Simulation summary

Calculations on the (1 1 1) surface plane of alpha-PbO2-type ZnF2 with r²SCAN yield a surface energy σ of 0.63 J m-2.
With r²SCAN, we obtain for the (110) surface of La2NiN3 (Immm) a surface energy σ of 1.01 J m-2.
With r²SCAN+D4, we obtain for the (0001) surface of Bi4Te2S (R-3m) a surface energy σ of 0.17 J m-2.
Calculations on the (1 1 2) surface plane of HfFeAl (Cmcm, no. 63) with r²SCAN yield a surface energy σ of 2.26 J m-2.
Calculations on the (2 2 1) surface plane of Zr3Si2 (P4/mbm, no. 127) with r²SCAN yield a surface energy σ of 2.09 J m-2.
With r²SCAN, we obtain for the (10-11) surface plane of Hf2Te3 (R-3, no. 148) a surface energy σ of 0.58 J m-2.
Calculations on the (2 1 1) surface plane of pyrochlore Cd2Ru2O7 with r²SCAN yield a surface energy σ of 1.42 J m-2.
Calculations on the (10-14) surface plane of YZnGe (P6_3/mmc, no. 194) with r²SCAN yield a surface energy σ of 1.19 J m-2.
Calculations on the (0 1 0) surface plane of Sc8RuAg2 (C2/m, no. 12) with r²SCAN yield a surface energy σ of 1.39 J m-2.
Calculations on the (1 1 2) surface plane of TiW7 (P4/mmm, no. 123) with r²SCAN yield a surface energy σ of 3.40 J m-2.
Calculations on the (1 0 1) surface plane of CuV2O6 (P-1, no. 2) with r²SCAN+U yield a surface energy σ of 0.45 J m-2.
With r²SCAN, we obtain for the (1 0 1) surface plane of VCr8 (I4/mmm, no. 139) a surface energy σ of 2.64 J m-2.
Calculations on the (10-11) surface plane of DyFe2Al (P-3m1, no. 164) with r²SCAN yield a surface energy σ of 1.62 J m-2.
Calculations on the (1 0 0) surface plane of Al5Sb3Te3 (Pmm2, no. 25) with r²SCAN yield a surface energy σ of 0.51 J m-2.
With r²SCAN, we obtain for the (301) surface of Nb5Cu4Si4 (I4/m) a surface energy σ of 2.28 J m-2.
With r²SCAN, we obtain for the (0 1 1) surface plane of Sr4Ag3Mn2O4S4 (Ibam, no. 72) a surface energy σ of 0.76 J m-2.
With r²SCAN, we obtain for the (1 0 0) surface plane of ThNiSn (F-43m, no. 216) (spin-restricted) a surface energy σ of 1.29 J m-2.
With r²SCAN, we obtain for the (10-10) surface plane of CaIn2P2 (P6_3/mmc, no. 194) a surface energy σ of 0.75 J m-2.
Calculations on the (131) surface of Nb3Rh7 (Cmmm) with r²SCAN yield a surface energy σ of 2.60 J m-2.
Calculations on the (01-15) surface plane of ferroelectric LiTaO3 with r²SCAN yield a surface energy σ of 1.37 J m-2.
Calculations on the (1 0 0) surface plane of Sc2GeS (I4_1/amd, no. 141) with r²SCAN yield a surface energy σ of 0.78 J m-2.
Calculations on the (2 1 0) surface plane of La2ZnO4 (Pnma, no. 62) with r²SCAN yield a surface energy σ of 0.67 J m-2.
With r²SCAN, we obtain for the (02-21) surface plane of B6P (R-3m, no. 166) (remark: may be polar) a surface energy σ of 3.03 J m-2.
Calculations on the (10-12) surface plane of Sc5Pb3 (P6_3/mcm, no. 193) with r²SCAN yield a surface energy σ of 1.04 J m-2.